Calculated properties

## rhombohedral Ti3VC2N2 (space group R-3m)
DFT (PBEsol) results
theoretical energy band gap: 0.00 eV

## Co3Ni7 (space group Amm2), +1% uniaxial strain along [100]
rMS-RPBEl results
DOS within ~0.2 eV of EF: 0.892 states/eV per atom
spin polarisation near the Fermi level: -67.02 %
maximum spin magnetic moment on a single atom: 1.871 μ_B

## tetragonal LaRhSiP (space group P4/nmm)
DFT (PBEsol) results
V/N: 19.4 Å³/atom

## Hf5Cd4Al (space group P4/mmm), +1% biaxial strain in the (001) plane
DFT (PBEsol) results
V/N: 19.9 Å³/atom